{"compound": "O-loss channel forming RuF⁻ in DEA to gaseous RuOF", "method": "B2GP-PLYP-D3(BJ)//ωB97X-D3(BJ)", "remark": "not checked against measurements; a ground state's spin is unsure; spin-contaminated", "thermochemical threshold at 0 K [eV]": 4.03}
{"compound": "gas-phase DI process e⁻ + AlH3(CO) → 2e⁻ + AlH3⁺ + CO", "method": "CCSD(T)//ωB97X-D3(BJ)", "remark": "not checked against measurements", "thermochemical threshold at 0 K [eV]": 10.85}
{"compound": "formation of the CO⁺/Mo(CO)4(N2)⁻ ion pair in electron collisions with free Mo(CO)5(N2) molecules", "method": "B2GP-PLYP-D3(BJ)//ωB97X-D3(BJ)", "remark": "not checked against measurements", "thermochemical threshold at 0 K [eV]": 13.95}
{"compound": "appearance of Cl⁺ from gaseous NiOCl under electron impact (co-products: NiO + 2 e⁻)", "method": "B2GP-PLYP-D3(BJ)//ωB97X-D3(BJ)", "remark": "not checked against measurements; spin-contaminated", "thermochemical threshold at 0 K [eV]": 16.66}
{"compound": "O-loss channel forming CHCl⁻ in DEA to gaseous HCOCl", "method": "B2GP-PLYP-D3(BJ)//ωB97X-D3(BJ)", "remark": "not checked against measurements", "thermochemical threshold at 0 K [eV]": 6.51}
{"compound": "Br-atom loss on electron ionization of gaseous CFBrI (products: CFI⁺ + Br + 2 e⁻)", "method": "r2SCAN-D4//ωB97X-D3(BJ)", "remark": "not checked against measurements", "thermochemical threshold at 0 K [eV]": 11.40}
{"compound": "gas-phase dissociative ionization e⁻ + Hf(MeCp)Me(OMe) → HfMe(OMe)⁺ + MeCp + 2 e⁻", "method": "r2SCAN-D4//ωB97X-D3(BJ)", "remark": "not checked against measurements", "thermochemical threshold at 0 K [eV]": 10.40}
{"compound": "the gas-phase dissociative ionization e⁻ + RuCpCl(CO)2 → RuCpCl(CO) + CO⁺ + 2 e⁻", "method": "ωB97M-V//ωB97X-D3(BJ)", "remark": "not checked against measurements", "thermochemical threshold at 0 K [eV]": 15.66}
{"compound": "gas-phase ion-pair formation e⁻ + Mo(NtBu) → Mo⁻ + NtBu⁺ (rearranged) + e⁻", "method": "r2SCAN-D4//ωB97X-D3(BJ)", "remark": "not checked against measurements; a ground state's spin is unsure", "thermochemical threshold at 0 K [eV]": 8.44}
{"compound": "electron-induced heterolytic cleavage SbFCl2 → SbCl2⁺ + F⁻ in the gas phase", "method": "CCSD(T)//ωB97X-D3(BJ)", "remark": "not checked against measurements", "thermochemical threshold at 0 K [eV]": 9.63}
{"compound": "reaction Co(CO)(NO)(PH3)(g) + e⁻ → Co(NO)(PH3)(g) + CO⁺(g) + 2e⁻", "method": "B2GP-PLYP-D3(BJ)//ωB97X-D3(BJ)", "remark": "not checked against measurements", "thermochemical threshold at 0 K [eV]": 15.65}
{"compound": "gas-phase dissociative ionization e⁻ + AcOEt → CH3CHOC(O)CH3 + H⁺ + 2 e⁻", "system": "parent molecule: ethyl acetate", "method": "CCSD(T)//ωB97X-D3(BJ)", "thermochemical threshold at 0 K [eV]": 17.75}
{"compound": "gas-phase dissociative electron attachment e⁻ + SiF2(OMe) → SiF2 + OCH3⁻", "method": "B2GP-PLYP-D3(BJ)//ωB97X-D3(BJ)", "remark": "not checked against measurements", "thermochemical threshold at 0 K [eV]": 1.42}
{"compound": "gas-phase dissociative ionization e⁻ + Al(acac)3 → Al(acac)2 + acac⁺ (rearranged) + 2 e⁻", "system": "acac: acetylacetonato", "method": "r2SCAN-D4//ωB97X-D3(BJ)", "remark": "not checked against measurements", "thermochemical threshold at 0 K [eV]": 12.69}
{"compound": "the gas-phase dissociative ionization e⁻ + InMe2(Me-amd) → InMe2⁺ + Me-amd + 2 e⁻", "system": "Me-amd: N,N'-dimethylacetamidinato", "method": "B2GP-PLYP-D3(BJ)//ωB97X-D3(BJ)", "remark": "not checked against measurements", "thermochemical threshold at 0 K [eV]": 9.57}
{"compound": "gas-phase dissociative electron attachment e⁻ + Ni(MeCp)2 → Ni(MeCp) + MeCp⁻", "method": "B2GP-PLYP-D3(BJ)//ωB97X-D3(BJ)", "remark": "not checked against measurements", "thermochemical threshold at 0 K [eV]": 1.40}
{"compound": "gas-phase dissociative ionization e⁻ + Zr(NMe2)(OH)2 → Zr(OH)2 + NMe2⁺ + 2 e⁻", "method": "B2GP-PLYP-D3(BJ)//ωB97X-D3(BJ)", "remark": "not checked against measurements; a ground state's spin is unsure; the ion is taken intact, though it has a lower isomer", "thermochemical threshold at 0 K [eV]": 12.95}
{"compound": "the gas-phase dissociative ionization e⁻ + SiPh → Si⁺ + Ph + 2 e⁻", "method": "PBE0-D3(BJ)//ωB97X-D3(BJ)", "remark": "not checked against measurements", "thermochemical threshold at 0 K [eV]": 11.72}
{"compound": "the gas-phase dissociative electron attachment e⁻ + GeFCl2 → GeCl2 + F⁻", "method": "B2GP-PLYP-D3(BJ)//ωB97X-D3(BJ)", "remark": "not checked against measurements", "thermochemical threshold at 0 K [eV]": -0.20}
{"compound": "gas-phase dissociative ionization e⁻ + SnCl4(NHMe2) → SnCl4⁺ + HNMe2 + 2 e⁻", "method": "PBE0-D3(BJ)//ωB97X-D3(BJ)", "remark": "not checked against measurements", "thermochemical threshold at 0 K [eV]": 11.90}
{"compound": "the gas-phase dissociative electron attachment e⁻ + ZrF4(C2H4) → ZrF4⁻ + C2H4", "method": "ωB97M-V//ωB97X-D3(BJ)", "remark": "not checked against measurements", "thermochemical threshold at 0 K [eV]": -0.22}
{"compound": "appearance of I⁺ from gaseous SiFBrI under electron impact (co-products: SiFBr + 2 e⁻)", "method": "PBE0-D3(BJ)//ωB97X-D3(BJ)", "remark": "not checked against measurements", "thermochemical threshold at 0 K [eV]": 11.91}
{"compound": "the gas-phase ion-pair formation e⁻ + SnH2(SiH3) → SnH(SiH3)⁺ (rearranged) + H⁻ + e⁻", "method": "r2SCAN-D4//ωB97X-D3(BJ)", "remark": "not checked against measurements", "thermochemical threshold at 0 K [eV]": 8.96}
{"compound": "reaction TiF4(CO)(g) + e⁻ → TiF4(g) + CO⁺(g) + 2e⁻", "method": "ωB97M-V//ωB97X-D3(BJ)", "remark": "not checked against measurements", "thermochemical threshold at 0 K [eV]": 14.34}